Calculated properties

Q: What does r2SCAN give for Mg2TaNi3Bi3 (Cc)?
A: The Bader partial charge averaged over Mg sites is 1.60 e, the Bader partial charge averaged over Ta sites is 1.22 e, the Bader partial charge averaged over Ni sites is -0.88 e and the Bader partial charge averaged over Bi sites is -0.58 e.

Task: estimate the r2SCAN result for Cu4Au3Zn2 (P-1).
Answer: Bader partial charge averaged over Cu sites 0.18 e, Bader partial charge averaged over Au sites -0.57 e and Bader partial charge averaged over Zn sites 0.48 e

Q: What does r2SCAN give for GaAlBi (P21/m)?
A: The Bader partial charge averaged over Ga sites is -0.57 e, the Bader partial charge averaged over Al sites is 0.85 e and the Bader partial charge averaged over Bi sites is -0.28 e.

Task: estimate the r²SCAN+U result for Er5Mo2O12 (C2).
Answer: Bader partial charge averaged over Er sites 2.21 e, Bader partial charge averaged over Mo sites 2.40 e and Bader partial charge averaged over O sites -1.32 e

Q: What does r2SCAN give for PdAl6Si2 (P-62m)?
A: The Bader partial charge averaged over Pd sites is -3.86 e, the Bader partial charge averaged over Al sites is 1.50 e and the Bader partial charge averaged over Si sites is -2.57 e.

Task: estimate the r²SCAN+rVV10 result for C10H23N2O2PS2 (P-1).
Answer: Bader partial charge averaged over C sites 0.19 e, Bader partial charge averaged over H sites 0.07 e, Bader partial charge averaged over P sites 3.34 e, Bader partial charge averaged over O sites -1.37 e, Bader partial charge averaged over N sites -1.45 e and Bader partial charge averaged over S sites -0.56 e

Task: estimate the r2SCAN result for SrNiGa2 (Cmcm).
Answer: Bader partial charge averaged over Sr sites 1.33 e, Bader partial charge averaged over Ni sites -0.72 e and Bader partial charge averaged over Ga sites -0.31 e

Q: What does r2SCAN give for Nb3WMo8 (Immm)?
A: The Bader partial charge averaged over Nb sites is 0.66 e, the Bader partial charge averaged over W sites is -0.31 e and the Bader partial charge averaged over Mo sites is -0.21 e.